crystal & case & functional & remark & net spin moment (charge state +2) [μB] & length of the O atom's shortest bond, to Si (charge state +2) [Å] & intrinsic atomic orbital (IAO) charge of the O atom (charge state +2) [e] \\
\hline
O at an interstitial site near the interface between (11-20)-oriented 4H-SiC and its SiO2 overlayer & 1.4 Å into the 4H-SiC from interface 1, bonded to 2 Si at charge +2, bonded to 3 Si at charge -2 & DFT-HSE06 & one site in one model; its rebonding leaves an atom further out short of a bond; the defect moves or rebonds away from this site & 0.00 & 1.606 & -0.92 \\